Simulation summary

At the HSE06 level, an oxygen vacancy with 2 nearby Hf replaced by 2 Al, near the interface of monoclinic HfO$_{2}$(001) with amorphous SiO$_{2}$ (within monoclinic HfO$_{2}$, 0.7 Å away from interface no. 1) (remark: one site in one model; a metastable level; involves a charge at which the stack's own anions bond to each other; this method missed its lab check) shows an ε(+2/+1) − E$_{VBM}$ (monoclinic HfO$_{2}$) of 1.39 eV.